Calculated properties

## CuBiO3, (100) slab, about 10 Å thick (on the ordered crystal's own axes), with P for the outermost Bi
DFT-PBEsol results
density of states within about 0.2 eV of the Fermi level: 0.520 states/eV per atom
spin polarisation near the Fermi level: 7.06 %
largest spin moment on one atom: 0.356 μB

## BeZnTe2(010) surface (space group #8), 8.2 Å film
DFT-r2SCAN results
electron affinity: 3.17 eV

## Cs2Te3 (space group Immm), (100) surface, 6.6 Å film
LAK results
work function: 3.76 eV

## BiInSb2Te6, As substituting for Te (next to 1 In and 2 Sb) in a sheet, 1 in 12
DFT (LDA) results
remark: doubtful
work function: 5.36 eV

## beta-Y2Si2O7 (space group C2/m), Ti substituting for Si, 1 in 6
DFT-PBEsol results
computed widest gap near the Fermi level: 4.569 eV
computed gap between filled and empty levels: 4.569 eV

## Pb3SSe2 (space group #2), neutral Pb vacancy (V_Pb) (site 3 of 4), 24-atom cell, from the pure elements
PET-OMat-S (machine-learned potential) results
formation energy: 1.98 eV

## HfSeTe (space group #6)
r²SCAN+D3(BJ) results
computed band gap: 0.00 eV

## Mo2STe3 (space group #156), neutral Te vacancy (V_Te) (site 4 of 6), 36-atom cell, from the pure elements
DFT (LDA) results
remark: doubtful: it includes the strain energy of another functional's geometry
formation energy: 2.66 eV